DFT results

Task: estimate the PBE result for zirconium nitride in P63/mmc, no. 194 (remark: doubtful).
Answer: mean Fermi velocity ⟨v_F⟩ 4.673 10⁵ m/s

Task: estimate the PW91 result for rock-salt titanium nitride (remark: doubtful).
Answer: mean Fermi velocity ⟨v_F⟩ 7.044 10⁵ m/s

Task: estimate the PBEsol result for HfMoN2 in P-3m1.
Answer: mean Fermi velocity ⟨v_F⟩ 3.939 10⁵ m/s

Q: What does AM05 give for hcp cadmium in P63/mmc, no. 194 (+1% biaxial strain in the (0001) plane)?
A: The mean Fermi velocity ⟨v_F⟩ is 12.35 10⁵ m/s.

Task: estimate the r2SCAN result for hcp cobalt (remark: doubtful).
Answer: mean Fermi velocity ⟨v_F⟩ 3.775 10⁵ m/s

Q: What does LDA give for molybdenum mononitride in C2/m, no. 12?
A: The mean Fermi velocity ⟨v_F⟩ is 4.743 10⁵ m/s.

Task: estimate the LDA result for Bi2PbCd in P-4m2, no. 115 (on the lattice of CdGeBi2) (remark: doubtful).
Answer: mean Fermi velocity ⟨v_F⟩ 6.783 10⁵ m/s

Q: What does RPBE give for BiCu2Cl in R3m, no. 160 (remark: doubtful)?
A: The mean Fermi velocity ⟨v_F⟩ is 7.179 10⁵ m/s.

Q: What does PBEsol give for RuRh in R-3m (-0.75% biaxial strain in the (11-20) plane)?
A: The mean Fermi velocity ⟨v_F⟩ is 6.125 10⁵ m/s.

Task: estimate the revPBE result for GaInNAs in P3m1, no. 156 (remark: doubtful).
Answer: mean Fermi velocity ⟨v_F⟩ 3.456 10⁵ m/s

Q: What does PBE+rVV10L give for hcp tin (remark: doubtful)?
A: The mean Fermi velocity ⟨v_F⟩ is 12.81 10⁵ m/s.

Q: What does AM05 give for Ag3Sb in P-6m2, no. 187 (remark: doubtful)?
A: The mean Fermi velocity ⟨v_F⟩ is 9.859 10⁵ m/s.